DFT results

Crystal & System & Functional & Remark & Result \\
\hline
bare tungsten(110) & reaction HfCl4 → HfCl3* + Cl* at a full inhibitor layer of dichlorodimethylsilane (bound by SiMe2Cl2 → SiC2H6* + 2 Cl*; 2.0 per nm²), supercell area 1.48 nm², p$_{gas}$ = 10 Pa & transition-state theory on rev-vdW-DF2//r2SCAN+rVV10 & not checked against measurements; from a constrained structure, not a true saddle; the inhibitors move aside, over an unknown barrier; the product can fall back, so it assumes a further step that takes 1 s; with estimated vibrations & log10 of the net rate per site in s⁻¹, ignoring competing reactions (150 °C) -6.6; log10 of the net rate per site in s⁻¹, ignoring competing reactions (250 °C) -8.1; log10 of the net rate per site in s⁻¹, ignoring competing reactions (350 °C) -9.0 \\
clean TiN(100) & reaction Ru(EtCp)2 → C14H17Ru* + H* (by C-H scission, on the surface's metal atoms; Ru(EtCp)2 = bis(ethylcyclopentadienyl)ruthenium) at a full inhibitor layer of 1,2,4-triazole (bound by triazole → C2H2N3* + ½ H2; 5.6 per nm²), supercell area 1.78 nm², p$_{gas}$ = 10 Pa & transition-state theory on r2SCAN+rVV10 & not checked against measurements; from a constrained structure, not a true saddle; the final products' energy is unknown; with estimated vibrations & log10 of the net rate per site in s⁻¹, ignoring competing reactions (150 °C) -32.8; log10 of the net rate per site in s⁻¹, ignoring competing reactions (250 °C) -26.7; log10 of the net rate per site in s⁻¹, ignoring competing reactions (350 °C) -22.5 \\
amorphous HfO2 with 6.7 OH per nm² & reaction O-H* + SiPh(OMe)3 → O-SiPh(OMe)2* + MeOH (SiPh(OMe)3 = trimethoxy(phenyl)silane), 1.19 nm² cell, gas at 10 Pa & transition-state theory on rev-vdW-DF2//r2SCAN+rVV10 & this method missed its lab check on sticking probabilities; includes a surface proton's move; one patch of a glass that a learned potential made; the saddle covers only part of the step & log10 of the net rate per site in s⁻¹, ignoring competing reactions (150 °C) 3.2; log10 of the net rate per site in s⁻¹, ignoring competing reactions (250 °C) 1.8; log10 of the net rate per site in s⁻¹, ignoring competing reactions (350 °C) 0.7; log10 of the net rate per site in s⁻¹, ignoring competing reactions (450 °C) 0.0 \\
bare ruthenium(0001) & reaction EtSH → SEt* + H* (by S-H scission; EtSH = ethanethiol), supercell area 1.01 nm², p$_{gas}$ = 10 Pa & transition-state theory on r2SCAN+rVV10 & this method missed its lab check on sticking probabilities; with estimated vibrations & log10 of the net rate per site in s⁻¹, ignoring competing reactions (150 °C) 4.5; log10 of the net rate per site in s⁻¹, ignoring competing reactions (250 °C) 4.5; log10 of the net rate per site in s⁻¹, ignoring competing reactions (350 °C) 4.4; log10 of the net rate per site in s⁻¹, ignoring competing reactions (450 °C) 4.4 \\